compound; symmetry; case; method; remark; result
gas-phase dissociative electron attachment e⁻ + TaCl4(NEt2) → TaCl4 + NEt2⁻; -; -; r2SCAN-D4//ωB97X-D3(BJ); not checked against measurements; thermochemical threshold at 0 K 2.58 eV
gas-phase reaction WO2Cl2 + H2O → WO2Cl(OH) + HCl; -; -; ωB97M(2)//PBE0-D3(BJ); "not checked against measurements; the barrier from the reactants' complex may be much higher"; ΔH‡ (298 K), one step, relative to separated reactants 41.3 kJ mol⁻¹
CH3F on freestanding 1L-MoS2; -; adsorbed without dissociation, 0.72/nm²; HSE06-D3//r2SCAN+rVV10; not checked against measurements; adsorption energy, negative when adsorption is favourable -0.21 eV
a-InGaZnO (In:Ga:Zn = 2:2:1); -; Ga atom (bonded to 6 O at 1.95 to 2.05 Å), melt-quench model no. 7, without defects; LAK on r2SCAN geometries; "such values missed their lab check; a learned potential made the glass; the sign means little, as η is near 1"; ⁷¹Ga C_Q -5.2 MHz
gaseous YCl3(OH2); -; name: aquatrichloroyttrium; ωB97M-V//ωB97X-D3(BJ); -; "Y(5s) character of the attached electron's orbital at the anion's equilibrium geometry 39 %; Y(4d) character of the attached electron's orbital at the anion's equilibrium geometry 36 %; portion of the geometry-optimised anion's extra-electron orbital falling outside the shells occupied in the free atoms 21 %; r.m.s. radius of the attached electron's orbital in the geometry-optimised anion 2.2 Å"
a-InGaZnO (In:Ga:Zn = 4:2:3); -; O atom (bonded to 1 In and 3 Zn at 1.98 to 2.18 Å), melt-quench model no. 1, without defects; HSE06 on r2SCAN geometries; "such values missed their lab check; a learned potential made the glass"; ¹⁷O quadrupole coupling constant (C_Q) -3.45 MHz
NiSi2; -; loosely packed step along the [11-2] direction on the (111) facet, unreconstructed fluorite lattice, single-height step modelled by a stepped (132) surface, terraces 7.6 Å across capped by a whole Si-Ni-Si triple layer, third most favourable edge in PBEsol with chemical potentials halfway between their limits, 4-coordinate Ni as the most undercoordinated atom, 1 Si atom missing per repeat compared with the bulk and terraces; LDA on rescaled PBEsol geometries; the same calculation in r2SCAN+rVV10 missed its lab check; "step formation energy per period at chemical potentials midway between the elemental limits 1487 meV; formation energy per unit length of step edge (chemical potentials centered between the pure-element bounds) 226.4 meV/Å; step energy per repeat unit under Ni-rich conditions (Δμ_Ni = 0 relative to elemental Ni) 1142 meV; step energy per repeat unit under Si-rich conditions (Δμ_Si = 0 relative to elemental Si) 1832 meV"
Al2CoY; Cmcm; relaxed using the r2SCAN functional, a the shortest axis and b the longest; r2SCAN with spin–orbit coupling + Boltzmann transport with a constant relaxation time; the same calculation in r2SCAN missed its lab check on Hall coefficients for a constant mean free path; "ordinary RH (B ∥ a, B → 0, 295 K) -1.39 ×10⁻¹⁰ m³/C; ordinary low-field Hall coefficient RH for B ∥ b at 295 K (negative for electrons) 2.37 ×10⁻¹⁰ m³/C; ordinary weak-field Hall coefficient at 295 K with the field along the c axis (negative for electron-like carriers) -1.29 ×10⁻¹⁰ m³/C; orientation-averaged normal Hall coefficient at 295 K (low field, negative for n-type conduction) -0.101 ×10⁻¹⁰ m³/C"
Pt single atom on a free-standing 1H-MoTe2 monolayer with a single O-for-Te substitution in the top Te layer; -; -; RPBE on r2SCAN+rVV10 geometries; "not checked against measurements; a trap on the path costs more to leave; from below, a trap on the path costs more to leave"; "ΔE‡ for downward passage through the sheet, relative to the landing site on the upper face 0.19 eV; Eb(bottom→top) through the sheet, referenced to the landing site 0.74 eV"
S substituting for Si at the (113) twin boundary in C54 TiSi2; -; 1.4 solute atoms per nm², with a the shortest axis and c the longest; r2SCAN meta-GGA; not checked against measurements; E_seg (best site, relative to the matching site in bulk TiSi2, negative if bound) -0.32 eV
P-for-Al substitution at the Σ5 (310)[001] symmetric tilt grain boundary in RuAl of CsCl type; -; solute swapped for an Al atom 0.9 Å from the plane of the boundary, one per 0.84 nm² of boundary area; r2SCAN meta-GGA; not checked against measurements; segregation energy from substitutional solution in the RuAl bulk (negative when the solute is bound) -0.04 eV
a-InGaZnO (In:Ga:Zn = 1:1:2); -; "In atom (bonded to 4 O and 1 H; to 5 O without the defect; 1.88 Å from the defect) at interstitial H (charge -1; as H on metal; nearest metals Zn at 1.7 Å, In at 1.9 Å, Zn at 2.7 Å, Ga at 2.9 Å and Zn at 3.4 Å)"; r2SCAN meta-GGA; "such values missed their lab check, which had only other elements; a learned potential made the glass; usually not the lowest form at this charge; includes a lasting rearrangement of the glass"; "¹¹⁵In quadrupolar coupling constant C_Q 261 MHz; electric-field-gradient (EFG) asymmetry η 0.62"
thiophene adsorbed on bare θ-TaN(0001), ending in Ta; -; adsorbed without dissociation, 1.12/nm²; vdW-DF2; "the same calculation in r2SCAN+rVV10 missed its lab check; the surface is metastable, as it has a lower form; at best metastable, as a reacted form is lower in r2SCAN+rVV10"; adsorption energy, negative when adsorption is favourable -1.86 eV
dissociation step *CH2CNC → *CH2C + *CN on the (0001) facet of Ru; -; -; harmonic transition-state theory on rev-vdW-DF2; this method missed its lab check on barriers; "log10 of the forward rate constant in s⁻¹ at 200 °C 9.0; log10 of the forward rate constant in s⁻¹ at 300 °C 9.8; log10 of the forward rate constant in s⁻¹ at 400 °C 10.4; base-10 logarithm of the per-site reverse rate constant in s⁻¹ at 300 °C and unit coverages 2.2"
MgCl2(10-14); -; reaction Mg(acac)2* → Mg vacancy + Mg(acac)2(g) at a top Mg atom (originally bonded to 5 Cl), surface unit cell of 1.56 nm²; rev-vdW-DF2//r2SCAN+rVV10; not checked against measurements; etch product desorption energy 2.29 eV
Si(001) surface with a 2×1 surface unit cell and Cl termination; -; reaction GeH2(g) + Cl* → GeH2Cl* (insertion in a surface bond) at a surface Si atom, surface cell area 2.36 nm²; transition-state theory on ωB97M-V//r2SCAN+rVV10 with a CCSD(T) cluster correction; not checked against measurements; "log₁₀ of the rate of crossing the barrier from the gas, per free site, in s⁻¹, at p = 1 Torr and T = 400 °C 2.3; log₁₀ of the rate of crossing the barrier from the gas, per free site, in s⁻¹, at p = 1 Torr and T = 600 °C 2.2; log₁₀ of the rate of crossing the barrier from the gas, per free site, in s⁻¹, at p = 1 Torr and T = 800 °C 2.1; log₁₀ of the rate of crossing the barrier from the gas, per free site, in s⁻¹, at p = 1 Torr and T = 1000 °C 2.1; log k (base 10, s⁻¹) referenced to the adsorbed state, T = 400 °C 11.3; log k (base 10, s⁻¹) referenced to the adsorbed state, T = 600 °C 11.6"
Pb5Sc6; Ibam; r2SCAN-relaxed structure, c < a < b; GGA-PBEsol; -; average Fermi velocity 1.98 ×10⁵ m/s
gaseous BH2(SiH3)⁺; -; doublet, cation of: (silyl)borane; ωB97X-D3(BJ); -; "Hirshfeld charge of the boron atom 0.19 e; net Hirshfeld charge on each monatomic H ligand of the central B 0.02 e; net Hirshfeld charge of the SiH3 fragment 0.78 e; unpaired spin population on boron from Hirshfeld analysis 0.34; Hirshfeld spin population ρ_spin of each single-atom H substituent on the central B 0.02; Hirshfeld spin population of the silyl group 0.60"
amorphous Ga-Zn-O with Ga:Zn = 2:1; -; O atom (bonded to 3 Ga at 1.88 to 1.91 Å), melt-quench model no. 2, without defects; HSE06 on r2SCAN geometries; "such values missed their lab check; a learned potential made the glass"; ¹⁷O quadrupole coupling constant (C_Q) 6.49 MHz
CH3C(CH2)CH3 adsorbed on N/Ti-terminated TiN(100); -; -; optB88-vdW//rev-vdW-DF2; the same calculation in rev-vdW-DF2 missed its lab check; "surface binding energy of the adsorbate, Eb (negative if bound) -0.76 eV; formation energy referenced to gas-phase CH4 and H2 2.51 eV"
amorphous HfO2 surface with an OH density of 6.7 nm⁻²; -; "reaction C11H19O2* + H* → Hthd at a full inhibitor layer of 2,2,6,6-tetramethyl-3,5-heptanedione (enol) (bound by Hthd + OH* → C11H19O2* + H2O; 1.7 per nm²), 1.19 nm² surface unit cell"; transition-state theory on r2SCAN+rVV10; "this method missed its lab check on layers' densities and losses; one patch of a glass that a learned potential made"; log10 k in s⁻¹ for the product desorption step at 250 °C 9.9
ion-pair production in the gas phase (e + RuO3F2 → RuO3F⁺ + F⁻ + e); -; -; r2SCAN-D4//ωB97X-D3(BJ); "not checked against measurements; the double hybrid and the other functionals disagree"; thermochemical threshold at 0 K 9.08 eV
wurtzite GaN; P63mc; P on N's site next to a vacancy of N, charge 0, spin 1/2, about Cs symmetry, nucleus: Ga with 4 N at 1.94 to 1.96 Å, 5.57 Å from the atom with the most spin, mean of 2 alike; PBEsol on HSE06 geometries; the isotropic part lacks core polarization; "isotropic hf interaction constant a of ⁶⁹Ga 46.4 MHz; ⁶⁹Ga anisotropic hyperfine parameter b (A∥ = a + 2b) 1.72 MHz"
single Si vacancy at the Si-terminated (110) surface of B20 RhSi; -; ideal surface with the energetically preferred termination; RPBE + transition-state theory with r2SCAN vibrations; "the same calculation in r2SCAN missed its lab check on pure metals' adatoms; a lower path may exist"; "log10 of the defect diffusion coefficient in cm²/s at 300 °C perpendicular to [001] -18.6; decimal logarithm of the thickness-weighted surface mass diffusivity δD in cm³/s at 100 °C, across [001], in the stoichiometric crystal -43.6; decimal logarithm of the thickness-weighted surface mass diffusivity δD in cm³/s at 300 °C, across [001], in the stoichiometric crystal -32.0; decimal logarithm of the thickness-weighted surface mass diffusivity δD in cm³/s at 400 °C, across [001], in the stoichiometric crystal -28.8"